DFT results

calcium nickel germanide (CaNi₃Ge₂) (P6/mmm, #191)
functional: DFT-r2SCAN
absorptive part of the interband relative permittivity at 3 eV: 7.7
absorptive part of the interband relative permittivity at 5 eV: 7.3

intermetallic SrCuAuSn₂ (I4̄m2, #119)
functional: DFT-r2SCAN
absorptive part of the interband relative permittivity at 0.5 eV: 27
absorptive part of the interband relative permittivity at 0.75 eV: 17
absorptive part of the interband relative permittivity at 1 eV: 11
absorptive part of the interband relative permittivity at 1.25 eV: 9.1
absorptive part of the interband relative permittivity at 1.5 eV: 7.5
absorptive part of the interband relative permittivity at 2 eV: 14

intermetallic TiPd₄In₃ (P4/mmm, #123)
functional: DFT-r2SCAN
absorptive part of the interband relative permittivity at 0.5 eV: 45
absorptive part of the interband relative permittivity at 0.75 eV: 33
absorptive part of the interband relative permittivity at 1 eV: 22
absorptive part of the interband relative permittivity at 1.25 eV: 22
absorptive part of the interband relative permittivity at 1.5 eV: 19
absorptive part of the interband relative permittivity at 2 eV: 27

lutetium osmium boride (LuOsB₂) (Pnma, #62)
functional: DFT-r2SCAN
absorptive part of the interband relative permittivity at 3 eV: 13
absorptive part of the interband relative permittivity at 5 eV: 10